Computed values

Compound  Space group  Theory  Bare conduction-electron plasma energy E_p [eV]  Minimum principal-axis bare plasma energy ħω_p,min [eV]  ħω of the lowest plasmon [eV]  Fraction of incident sunlight absorbed by an opaque specimen [%]  Visible transmittance T_vis at a film thickness of 10 nm [%]  Width of the photon-energy range with hyperbolic dispersion [eV]
tetragonal ScCo2NiC  P4/mmm, no. 123  r²SCAN  3.19  3.02  15.87  53  27  0.00